When the junction between Ga0.375In0.625As and GaSb0.75As0.25, pseudomorphic on InP(001) is calculated with HSE06+SOC, the conduction band offset (GaSb0.75As0.25 relative to Ga0.375In0.625As) is 0.683 eV, the valence band offset (Ga0.375In0.625As relative to GaSb0.75As0.25) is -0.585 eV, the computed energy gap of Ga0.375In0.625As is 0.536 eV and the computed energy gap of GaSb0.75As0.25 is 0.634 eV.
We ran DFT-r2SCAN on intermetallic Ta2NiRu in Fm-3m, cubic and found that its net magnetization is 0.00 μB/atom.
We ran r2SCAN+rVV10 on orthorhombic AlGaN2(110) [wurtzite (10-10)] with a bcc W(110) overlayer, lattice match 3 (remark: this method failed a lab check: work of separation) and found that its ideal work of separation is 3.22 J/m2.
When TiO2(110) (P4_2/mnm) with a fcc Au(111) overlayer is calculated with r2SCAN+rVV10, the shortest film–substrate distance is 2.48 Å and the dipole potential step across the interface is -0.0159 eV.
When Ge0.875Sn0.125/Si0.96875Sn0.03125 on Si0.375Ge0.625(001) is calculated with HSE06+SOC, the conduction band offset (Si0.96875Sn0.03125 relative to Ge0.875Sn0.125) is -0.516 eV, the valence band offset (Ge0.875Sn0.125 relative to Si0.96875Sn0.03125) is 0.938 eV and the computed energy gap of Si0.96875Sn0.03125 is 0.743 eV.
When a film of zinc-blende ZnTe(110) on monoclinic ScTaO4(110) is calculated with r2SCAN+rVV10 with HSE06 band edges, the valence band offset (ZnTe relative to ScTaO4) is 3.38 eV and the conduction band offset (ZnTe relative to ScTaO4) is -0.377 eV.
We ran HSE06+SOC on the junction between Ga0.5625In0.4375As and AlSb0.375As0.625, pseudomorphic on In0.5Al0.5As(001) and found that its conduction band offset (AlSb0.375As0.625 relative to Ga0.5625In0.4375As) is 0.773 eV, its valence band offset (Ga0.5625In0.4375As relative to AlSb0.375As0.625) is 0.115 eV, its computed energy gap of Ga0.5625In0.4375As is 0.645 eV and its computed energy gap of AlSb0.375As0.625 is 1.53 eV.
When Fd-3m LaPt2(111) on Fm-3m KBr(100) is calculated with r2SCAN+rVV10 with HSE06 band edges (remark: this method failed a lab check: a barrier's change between two metals on one substrate), the φBn is 0.984 eV and the φBp is 4.53 eV.